## Ta8Co (I4/mmm)
PBEsol results
elastic stiffness c33: 295.7 GPa
elastic stiffness c44: 67.49 GPa
Poisson's ratio (Voigt–Reuss–Hill average): 0.349
longitudinal sound velocity v<sub>l</sub> (polycrystalline): 4.313 km/s
transverse sound velocity v<sub>t</sub> of the polycrystalline aggregate: 2.079 km/s
θ<sub>D</sub> from the mean sound velocity: 271.8 K

## La2AsSe (Pmmn), Sb substituting for As, 1 in 8
r2SCAN results
lattice parameter along the a axis: 4.372 Å
length of lattice vector b: 6.174 Å
c-axis lattice parameter: 8.743 Å
average nearest-neighbor distance at the 6-coordinate dopant site: 3.150 Å
change in average atomic volume: 1.236 %

## ordered W<sub>0.25</sub>Mo<sub>1.75</sub>N (Pmm2), neutral missing Mo atom (site 6 of 7), 24-atom simulation cell
LDA results
DOS near E<sub>F</sub> (about ±0.4 eV): 0.558 states/eV per atom

## NbRhPtCu(100) surface (I-4m2), 7.8 Å slab
vdW-DF3-opt1 results
WF: 4.90 eV

## Cu2HgGeS2Se2 (Fmm2), (110) surface, 14.0 Å film
PBEsol results
WF: 4.92 eV

## RbLiWO<sub>4</sub>(100) surface (I-4), 11.5 Å slab
SG4 results
ionization potential: 6.38 eV

## Gd2CCl (R-3m)
PBEsol+SOC results
magnetic moment per atom: 3.52 μB per atom

## ZrIn<sub>2</sub>Ga (P4/mmm), neutral missing In atom, 32-atom simulation cell
HSE12 results
DOS near E<sub>F</sub> (about ±0.4 eV): 0.369 states/eV per atom